DFT results

According to transition-state theory on optB88-vdW//r2SCAN+rVV10 (no better than guessing on published processes), the initial uptake of HfCl4 after the inhibitor thiophene (100 Pa; a full layer wherever it stays) on bare W(110) versus amorphous Si3N4 with 4.3 NH2 and 4.3 NH per nm² (precursor at 10 Pa) (remark: r2SCAN+rVV10 missed its lab check on sticking probabilities; first steps on ideal surfaces, not a film's selectivity; one patch of a glass that a learned potential made; the limits are for a further step that takes 1 s or no time; the slab has a lower form; this approach missed its lab check on selectivity; uptake on Si3N4 may be too high; uptake on W(110) is rough) has a lower limit of log10 of the uptake rate on W(110) over that on Si3N4 (150 °C) of -13.2, a lower limit of log10 of the uptake rate on W(110) over that on Si3N4 (250 °C) of -14.1, a lower limit of log10 of the uptake rate on W(110) over that on Si3N4 (350 °C) of -14.7, a upper limit of log10 of the uptake rate on W(110) over that on Si3N4 (150 °C) of -0.4, a upper limit of log10 of the uptake rate on W(110) over that on Si3N4 (250 °C) of -1.1 and a upper limit of log10 of the uptake rate on W(110) over that on Si3N4 (350 °C) of -1.6.